Li3IrO4 (space group C2/m), 193Ir Mössbauer spectrum | r²SCAN | isomer shift against Ir metal (Ir): 0.13 mm/s
IrSbSe (space group P2_1/c), Mössbauer hyperfine parameters of 193Ir | r²SCAN | isomer shift against Ir metal (Ir): -0.55 mm/s
ThMgIr2H6 (space group R-3m), Mössbauer hyperfine parameters of 193Ir | r²SCAN | isomer shift against Ir metal (Ir): 0.13 mm/s
IrBrF2 (space group C2/m), Mössbauer hyperfine parameters of 193Ir | r²SCAN+rVV10 | isomer shift against Ir metal (Ir): -2.32 mm/s
SrNpIrO6 (space group P-31c), Mössbauer hyperfine parameters of 193Ir | r²SCAN | isomer shift against Ir metal (Ir): -0.98 mm/s
LaGaIrO6 (space group P-31c), Mössbauer hyperfine parameters of 193Ir | r²SCAN | isomer shift against Ir metal (Ir): 0.90 mm/s
LaIrGeO (space group P4/nmm), 193Ir Mössbauer spectrum | r²SCAN | isomer shift against Ir metal (Ir): -0.41 mm/s
Co2RhIr2 (space group P-3m1), Mössbauer hyperfine parameters of 193Ir | r²SCAN | isomer shift against Ir metal (Ir): 0.63 mm/s
CoIrCuSi (space group F-43m), Mössbauer hyperfine parameters of 193Ir | r²SCAN | isomer shift against Ir metal (Ir): 0.02 mm/s
YIrSn2 (space group Cmcm), 193Ir Mössbauer spectrum | r²SCAN | isomer shift against Ir metal (Ir): -0.38 mm/s
Ir2InB2 (space group I4/mmm), 193Ir Mössbauer spectrum | r²SCAN | isomer shift against Ir metal (Ir): -0.15 mm/s
AgIrTeO6 (space group P-31c), 193Ir Mössbauer spectrum | r²SCAN | isomer shift against Ir metal (Ir): -0.29 mm/s